First-principles data

LAK on r2SCAN geometries run on amorphous phase of In-Ga-Zn-O with 3:1:1 cation stoichiometry, O atom (bonded to 3 In and 1 Zn at 1.97 to 2.26 Å), quenched structure 5, no defects (remark: such values missed their lab check; a learned potential made the glass; the sign means little, as η is near 1) finished: quadrupole coupling C_Q of ¹⁷O = -1.37 MHz